Calculated properties

BaCaMgAs2 (Cmc21), negative charge carriers (e⁻)
functional: HSE06 + SOC
Seebeck coefficient (1e+18 cm⁻³ doping, 600 K): -482 μV K⁻¹
Seebeck coefficient (1e+19 cm⁻³ doping, 600 K): -287 μV K⁻¹
Seebeck coefficient (1e+20 cm⁻³ doping, 600 K): -123 μV K⁻¹
Seebeck coefficient (1e+21 cm⁻³ doping, 600 K): -57 μV K⁻¹

La4Ti3O12 (R-3), holes
functional: r2SCAN + SOC
Seebeck coefficient (1e+18 cm⁻³ doping, 600 K): 785 μV K⁻¹
Seebeck coefficient (1e+19 cm⁻³ doping, 600 K): 587 μV K⁻¹
Seebeck coefficient (1e+20 cm⁻³ doping, 600 K): 389 μV K⁻¹
Seebeck coefficient (1e+21 cm⁻³ doping, 600 K): 195 μV K⁻¹

BaSi4O9 (P-6c2), negative charge carriers (e⁻)
functional: r2SCAN + SOC
Seebeck coefficient (1e+18 cm⁻³ doping, 600 K): -528 μV K⁻¹
Seebeck coefficient (1e+19 cm⁻³ doping, 600 K): -332 μV K⁻¹
Seebeck coefficient (1e+20 cm⁻³ doping, 600 K): -152 μV K⁻¹
Seebeck coefficient (1e+21 cm⁻³ doping, 600 K): -61 μV K⁻¹

Ba3ZnNb2O9 (P-3m1), valence-band holes
functional: r2SCAN + SOC
Seebeck coefficient (1e+18 cm⁻³ doping, 600 K): 840 μV K⁻¹
Seebeck coefficient (1e+19 cm⁻³ doping, 600 K): 641 μV K⁻¹
Seebeck coefficient (1e+20 cm⁻³ doping, 600 K): 444 μV K⁻¹
Seebeck coefficient (1e+21 cm⁻³ doping, 600 K): 251 μV K⁻¹